When the band of the O-H stretch of OH bonded to Si (one mode per cell) at the reacting site after the step O-H* + O-HfI3* → (O)2HfI2* + HI (earlier: HfI4 binds at O-H and loses I as HI) on OH-terminated amorphous SiO2 (4.1 OH nm⁻²) (slab model with a cell area of 1.5 nm²) is calculated with rev-vdW-DF2 (remark: one small patch, and a learned potential made the glass; the product may have lower forms), the mean length of the stretching bonds is 0.973 Å.